With PBEsol, we obtain for As2O2S (space group C2/c) an As-site bond length averaged over the 3 nearest neighbours of 2.017 Å.
Calculations on NaAsS2 (space group Pm, No. 6) with PBEsol yield an As-site bond length averaged over the 3 nearest neighbours of 2.343 Å.
With r²SCAN, we obtain for Ag2H6As2IBr (space group Pm, No. 6) an As-site bond length averaged over the 3 nearest neighbours of 1.504 Å.